With HISS, we obtain for YHfTiIr2 in #22 a D(E) averaged from about 0.4 eV below to about 0.4 eV above E_F of 0.641 states/eV per atom and a maximum phonon frequency at Γ (simulation cell) of 293.9 cm-1.
Calculations on Hf2TiSe6 in C2/m with DFT-LDA yield a D(E) averaged from about 0.4 eV below to about 0.4 eV above E_F of 0.243 states/eV per atom.
With HSE06 hybrid DFT, we obtain for lanthanum trialuminide in #166 a D(E) averaged from about 0.4 eV below to about 0.4 eV above E_F of 0.298 states/eV per atom.
With SOGGA, we obtain for SnPbGe4 in Cm a D(E) averaged from about 0.4 eV below to about 0.4 eV above E_F of 0.208 states/eV per atom.
With HSE06 hybrid DFT, we obtain for VCu4 in C2/m (remark: not the ground state) a D(E) averaged from about 0.4 eV below to about 0.4 eV above E_F of 0.236 states/eV per atom and a highest spin moment of any atom of 2.398 μB.
With r2SCAN meta-GGA, we obtain for Ni6In5Sn in #155 (strained +1.5% in shear between [0001] and [1-100]) a D(E) averaged from about 0.4 eV below to about 0.4 eV above E_F of 0.507 states/eV per atom, a strain energy of 0.582 meV/atom and a shear stress of 0.714 GPa.
Calculations on SbN2SeS in #12 with PBEsol+D3(BJ) yield a D(E) averaged from about 0.4 eV below to about 0.4 eV above E_F of 0.305 states/eV per atom.
With BEEF-vdW, we obtain for Zr2TaRh in Cmmm a D(E) averaged from about 0.4 eV below to about 0.4 eV above E_F of 0.926 states/eV per atom.
With DFT-LDA, we obtain for HfTaPdSi2 in #8 a D(E) averaged from about 0.4 eV below to about 0.4 eV above E_F of 0.351 states/eV per atom.
With HSE06 hybrid DFT, we obtain for PdTeSe in #14 (uniaxially strained by +0.8% along [010]) a D(E) averaged from about 0.4 eV below to about 0.4 eV above E_F of 0.419 states/eV per atom.
Calculations on AgAuSb in #129 with optB88-vdW yield a D(E) averaged from about 0.4 eV below to about 0.4 eV above E_F of 0.327 states/eV per atom.
With sX-LDA, we obtain for germanium ditelluride in #140 (remark: doubtful) a D(E) averaged from about 0.4 eV below to about 0.4 eV above E_F of 0.222 states/eV per atom.
Calculations on Al3N2P in P3m1 (+4.5% shear strain between [0001] and [11-20]) with HSE06 hybrid DFT yield a D(E) averaged from about 0.4 eV below to about 0.4 eV above E_F of 0.021 states/eV per atom, a strain energy of 5.606 meV/atom and a shear stress of 3.005 GPa.
Calculations on GeSi4C in #8 with r2SCAN meta-GGA yield a D(E) averaged from about 0.4 eV below to about 0.4 eV above E_F of 0.099 states/eV per atom.
Calculations on HfNbSi2O7 in C2 with rSCAN yield a D(E) averaged from about 0.4 eV below to about 0.4 eV above E_F of 0.271 states/eV per atom.
With r²SCAN-L, we obtain for V3CrMo in #63 a D(E) averaged from about 0.4 eV below to about 0.4 eV above E_F of 1.202 states/eV per atom and an E_mix (ref. V3Cr2 and V3Mo2, both I4/mmm) of 24.74 meV/atom.